- Mo (Im-3m), free-standing 2.9 nm thick (110) film, slab of 13 atomic layers, ordered F adlayer (7.1 atoms/nm²) on the top surface, 300 K, transport along [001]: DFT (r2SCAN) (remark: not checked against measurements) ballistic conductance per unit width G/W 38.9 G₀/nm, area-specific ballistic conductance G_bal/A 1.04 ×10¹⁵ S/m², ratio of ballistic conductance per cross-sectional area to that of the bulk 0.845, ratio of electrical conductivity to that of the bulk for a common constant relaxation time 0.699, ballistic conductance ratio G/G_clean (same crystallographic direction) 0.816
- an O vacancy holding one H in amorphous In-Sb oxide (In:Sb = 5:1), charge +1, with H bonded to Sb at 1.81 Å, In at 2.29 Å, and 2.57 Å from the nearest O: DFT (r2SCAN) (remark: a learned potential made the glass; this method's wavenumbers just missed their lab check) ω_max of H (harmonic) 1498 1/cm, Bader charge of H -0.45 e
- wurtzite AlN, vacancy-Hf pair (V(Al)–Hf(Al)), charge +1, spin 3/2, about Cs symmetry, nucleus: N with 3 Al at 1.87 to 1.89 Å, with the most spin, mean of 2 alike: PBEsol on HSE06 geometries (remark: the ground state is unsure) ¹⁴N isotropic hyperfine coupling constant 7.01 MHz, dipolar hyperfine coupling T of ¹⁴N (A∥ = A_iso + 2T) 10.7 MHz, ¹⁴N NQCC 4.72 MHz, site spin magnetisation (Voronoi-cell integration) 0.727 electrons
- HfO2 (Pca21), F on O's site next to F on O's site, charge -1, spin 1/2, on the O site with 3 Hf at a mean 2.10 Å and the O site with 4 Hf at a mean 2.18 Å, about C1 symmetry, nucleus: Hf with 6 O at 2.07 to 2.42 Å, with the most spin: hybrid DFT (HSE06) (remark: hardly checked against measurements for such a metal; this charge is never the stable one; the electron may be partly the host's own; the orbital term is left out, and may be large; the isotropic part lacks core polarization) ¹⁷⁷Hf HFC principal value Aii (lowest in magnitude) 4.51 MHz, ¹⁷⁷Hf HFC principal value Aii (second largest in magnitude) -6.01 MHz, largest-magnitude principal value of the ¹⁷⁷Hf hyperfine tensor -10.5 MHz